Computed values

r2SCAN run on tetragonal Ti-Nb-Mo-Co compound Ti6NbMoCo4 (space group I4/mmm, No. 139) finished: electronic DOS in a window of about ±0.4 eV centered on the Fermi energy = 0.982 states/eV per atom, ΔH_mix relative to Ti3MoCo2 (P4/mmm) and Ti3NbCo2 (P4/mmm) = 16.88 meV/atom